Calculated properties

* orthorhombic Ta$_2$FeCoPt$_4$ [Cmmm]: PET-OMat-S (machine-learned potential) bulk modulus 216 GPa